First-principles data

[LDA] bilayer of α-In₂Se₃-type Ga₂Te₃ (fourfold side up) on α-In₂Se₃-type Ga₂Te₃ (fourfold side down) sliding from AbBcA BaCcB to AbBcA CbAaC stacking, bottom-up stacking notation, uppercase anions (remark: not checked against measurements; rough, as the gap is nearly or fully closed; a layer's own planes slip at some shifts, so it may keep its form only by symmetry; the LDA lacks long-range dispersion): interlayer adhesion energy = 15.70 meV/Å²
[LDA] 5-layer MoSe₂ (AbA/CaC/BcB/CaC/AbA stacking), bottom-up stacking notation, uppercase anions (remark: not checked against measurements; the LDA lacks long-range dispersion): interlayer binding energy per van der Waals gap = 12.86 meV/Å²
[rev-vdW-DF2] a 4-layer stack of MoS2 in AbA BcB CaC AbA stacking, sites lettered from the bottom, anions in capitals (remark: not checked against measurements; this method probably binds layers somewhat too strongly): interlayer binding energy per van der Waals gap = 22.66 meV/Å²
[r2SCAN+rVV10] bilayer of ZrSSe (S-Zr-Se from the bottom) on GaSe sliding from AbbA BcA to AbbA CaB stacking, stacking listed bottom to top, anions in uppercase, layers strained to a common in-plane lattice constant (remark: not checked against measurements): interlayer binding energy (in AbbA BcA stacking) = 15.99 meV/Å², energy barrier for interlayer sliding away from AbbA BcA stacking = 20.07 meV per unit cell, sliding barrier per area (out of AbbA BcA stacking) = 1.655 meV/Å², interlayer slip barrier from AbbA CaB stacking = 6.80 meV per unit cell
[rev-vdW-DF2] monolayer GaSe-type AlS on a polar monolayer of CuInP2S6, √3×√3 on 1×1 cells, rotated by 30°, the polar layer strained to fit, the polar layer's dipole towards GaSe-type AlS, which lies on its side with the Cu (remark: not checked against measurements; this method probably binds layers somewhat too strongly): interlayer adhesion energy = 17.85 meV/Å²
[optB86b-vdW] bilayer of α-In2Se3-type Ga2S3 (fourfold side down) sliding from AbBcA BcCaB to AbBcA CaAbC stacking, bottom-up stacking notation, uppercase anions (remark: not checked against measurements; this method probably binds layers somewhat too strongly): interlayer binding energy (in AbBcA BcCaB stacking) = 20.03 meV/Å²
[optB86b-vdW] GaSe multilayer (N = 3) with stacking sequence (AbbA)(BaaB)(AbbA), bottom-up stacking notation, uppercase anions (remark: not checked against measurements; sensitive to the choice of valence shells): interlayer binding energy per van der Waals gap = 18.56 meV/Å²